Calculated properties

r2SCAN+rVV10 predicts that KTaCl6 [R-3] has a density ρ of 3.44 g/cm³, an energy above the convex hull of competing phases of 7 meV/atom and an E_coh per atom of 4.00 eV per atom.
optB86b-vdW predicts that Pb2IBrF2 [P4mm] has a density ρ of 7.54 g/cm³ and an energy above the convex hull of competing phases of 4 meV/atom.
r2SCAN+rVV10 gives FeCo8 [I4/mmm] a density ρ of 8.97 g/cm³, an energy above the convex hull of competing phases of 43 meV/atom, an E_coh per atom of 4.99 eV per atom and a density of states at the Fermi level of 0.71 per eV per atom.
r²SCAN gives AgAl8 [I4/mmm] a density ρ of 3.70 g/cm³, an energy above the convex hull of competing phases of 35 meV/atom, an E_coh per atom of 3.49 eV per atom and a density of states at the Fermi level of 0.32 per eV per atom.
r2SCAN+rVV10 gives ZnGaSnSb3 [Cm] a density ρ of 5.68 g/cm³, an energy above the convex hull of competing phases of 7 meV/atom and an E_coh per atom of 2.88 eV per atom.
r2SCAN+rVV10 gives V2Se3S [Pm] a density ρ of 5.22 g/cm³, an energy above the convex hull of competing phases of 23 meV/atom, an E_coh per atom of 4.41 eV per atom and a density of states at the Fermi level of 0.37 per eV per atom.
r²SCAN predicts that Ti4Mo2Si5 [Ibam] has a density ρ of 5.38 g/cm³, an energy above the convex hull of competing phases of 47 meV/atom, an E_coh per atom of 5.52 eV per atom and a density of states at the Fermi level of 0.44 per eV per atom.
r2SCAN+rVV10 predicts that InSb has a density ρ of 5.67 g/cm³, an energy above the convex hull of competing phases of -183 meV/atom and an E_coh per atom of 2.92 eV per atom. Experiment gives it a density of 5.78 g/cm³ (cubic) and a cohesive energy of 128 kcal/mol (zincblende).
r²SCAN gives Ni2Cu [P-3m1] a density ρ of 9.29 g/cm³, an energy above the convex hull of competing phases of 37 meV/atom, an E_coh per atom of 4.36 eV per atom and a density of states at the Fermi level of 1.13 per eV per atom.
r²SCAN gives LuTa3O9 [P2_1/m] a density ρ of 9.04 g/cm³, an energy above the convex hull of competing phases of 3 meV/atom and an E_coh per atom of 7.38 eV per atom.
r2SCAN+rVV10 gives PbAl2Ge2O8 [P-3] a density ρ of 4.67 g/cm³, an energy above the convex hull of competing phases of 54 meV/atom and an E_coh per atom of 5.52 eV per atom.
r²SCAN predicts that ZrAg2 [I4/mmm] has a density ρ of 8.99 g/cm³, an E_coh per atom of 3.86 eV per atom and a density of states at the Fermi level of 0.287 per eV per atom.
r²SCAN gives Pt2CuB [Cmcm] a density ρ of 15.55 g/cm³, an energy above the convex hull of competing phases of -13 meV/atom, an E_coh per atom of 5.62 eV per atom and a density of states at the Fermi level of 0.25 per eV per atom.
r²SCAN gives Cu4Hg8Ga3NbS16 [I-4] a density ρ of 6.24 g/cm³, an energy above the convex hull of competing phases of 73 meV/atom and an E_coh per atom of 2.99 eV per atom.
r²SCAN gives Ga4SnSb2Te [I-42m] a density ρ of 5.43 g/cm³, an energy above the convex hull of competing phases of 18 meV/atom and an E_coh per atom of 2.96 eV per atom.
r2SCAN+rVV10 gives LaGaSn [Cmcm] (no spin) a density ρ of 7.03 g/cm³, an E_coh per atom of 4.12 eV per atom and a density of states at the Fermi level of 0.492 per eV per atom.
r²SCAN gives Sc5VRu6 [Cmmm] a density ρ of 7.76 g/cm³, an energy above the convex hull of competing phases of 2 meV/atom, an E_coh per atom of 5.77 eV per atom and a density of states at the Fermi level of 0.65 per eV per atom.
r²SCAN predicts that W3B2 [I4_1/amd] has a density ρ of 16.59 g/cm³, an energy above the convex hull of competing phases of 28 meV/atom, an E_coh per atom of 7.54 eV per atom and a density of states at the Fermi level of 0.46 per eV per atom.
r2SCAN+rVV10 gives Cd32Te32Cl [P-43m] (no spin) a density ρ of 5.74 g/cm³, an E_coh per atom of 2.41 eV per atom and a density of states at the Fermi level of 0.204 per eV per atom.
r²SCAN gives ordered FeGa0.2Al0.8 [P4/mmm] a density ρ of 5.93 g/cm³, an energy above the convex hull of competing phases of 2 meV/atom, an E_coh per atom of 4.28 eV per atom and a density of states at the Fermi level of 0.21 per eV per atom.
r2SCAN+U predicts that KMn5(SeO3)6 [C2/c] has a density ρ of 4.08 g/cm³ and an energy above the convex hull of competing phases of -7 meV/atom.
r2SCAN+U gives Mo31PO48 [R3] a density ρ of 6.52 g/cm³ and an energy above the convex hull of competing phases of 46 meV/atom.
r²SCAN gives Bi2RuO6 [P42/mnm] a density ρ of 8.20 g/cm³, an energy above the convex hull of competing phases of 67 meV/atom, an E_coh per atom of 4.20 eV per atom and a density of states at the Fermi level of 0.21 per eV per atom.
r²SCAN predicts that YTaN3 [P2_1/c] has a density ρ of 8.16 g/cm³, an energy above the convex hull of competing phases of 123 meV/atom and an E_coh per atom of 6.66 eV per atom.